Simulation summary

Os (0001) coating on LaScO3 (001) (orthorhombic perovskite type) | r2SCAN+rVV10 (remark: this method failed a lab check: a work of adhesion's change between two substrates) | work of interfacial separation per unit area 1.78 J m-2 | work of adhesion (capped at twice the metal surface energy) 1.78 J m-2 | contact angle θ 121 deg
Sb_Si at the MoSi2(001)/Si(110) interface, 1.59×10¹⁴ cm⁻² | DFT-HSE06 (remark: the contact is strongly strained; an idealized interface; the same calculation in r2SCAN failed its lab check) | ΔE vs. main interface site (Si site, Si interior) 1.10 eV | energy for Si-site substitution in the second atomic layer of Si with respect to the main interfacial site 0.18 eV | energy on the substitutional site in the first atomic layer of Si relative to the main interface site 0.00 eV | relative energy (Si site in bulk-like MoSi2 vs. main interface site) 1.75 eV
K0.5Ag0.5NbO3/PbHf0.25Sn0.75O3 on KTaO3(001) | a dielectric-dependent hybrid + SOC (remark: this method failed a lab check: barrier for electrons) | electron barrier from the first layer into the second layer 0.855 eV
1L-GaSe/1L-GeSe | r2SCAN+rVV10 with HSE06 band edges | electron barrier from the bottom layer into the top layer -0.204 eV
Bi(0001) on Pt2Si(101) (ThH2 structure) | r2SCAN+rVV10 | work of interfacial separation per unit area 1.25 J m-2 | work of adhesion (capped at twice the metal surface energy) 0.62 J m-2 | contact angle θ 0 deg | interfacial separation 2.12 Å
WS2 monolayer on an Y (0001) electrode | r2SCAN+rVV10 | unrelaxed work of separation W_sep 1.586 J m-2 | interfacial spacing 2.358 Å | WF of the contact 3.340 eV | vacuum level change (sheet-covered minus bare surface) 1.027 eV
tetragonal Ti5Te4 (110) on an orthorhombic SnS (100) substrate | r2SCAN+rVV10 | minimum atom–atom distance between film and substrate 2.62 Å | interface dipole barrier 0.15 eV
P-62m CaP(10-10) on I-42m Cu2CdSnTe4(101) | r2SCAN+rVV10 with HSE06 band edges | hole barrier from the film into the substrate 0.05 eV | electron barrier from the substrate into the film 0.56 eV
tetragonal MoSi2 (001) on a benitoite-type BaTiSi3O9 (0001) substrate | r2SCAN+rVV10 | minimum atom–atom distance between film and substrate 1.64 Å | interface dipole barrier -1.17 eV
Ag (111) coating on Sc2O3 (110) (bixbyite type) | r2SCAN+rVV10 | interfacial separation 2.28 Å
Al(001) on Al2O3(01−12) (corundum structure) | r2SCAN+rVV10 | interfacial separation 2.09 Å
hexagonal LaGa2 (10-11)/hexagonal BaAgP (10-12) interface | r2SCAN+rVV10 with HSE06 band edges (remark: this method failed a lab check: a barrier's change between two metals on one substrate) | electron injection barrier 0.34 eV | hole injection barrier 0.39 eV
interstitial H at the PtSi(110)/Si0.5Ge0.5(111) interface, 1.25×10¹⁴ cm⁻² | DFT-r2SCAN (remark: another sort of site lies lower; the Fermi level reaches a band edge; an idealized interface; this method failed its lab check) | Schottky barrier height for electrons 0.67 eV | Schottky barrier height to p-type material, φBp -0.08 eV
monoclinic AlNbO4 (20-1)/orthorhombic Y3GaO6 (110) heterostructure | r2SCAN+rVV10 with HSE06 band edges | hole barrier from the film into the substrate -0.39 eV | electron barrier from the substrate into the film -0.70 eV
cubic LaS (100)/tetragonal AlInAs2 (001) [zincblende (100)] interface | r2SCAN+rVV10 with HSE06 band edges (remark: this method failed a lab check: a barrier's change between two metals on one substrate) | electron injection barrier 0.15 eV | hole injection barrier 1.25 eV
monoclinic ZnWO4 (010) on an orthorhombic Ba2ZnAs2 (010) substrate | r2SCAN+rVV10 | interface separation energy 0.96 J m-2 | minimum atom–atom distance between film and substrate 2.49 Å | interface dipole barrier 2.13 eV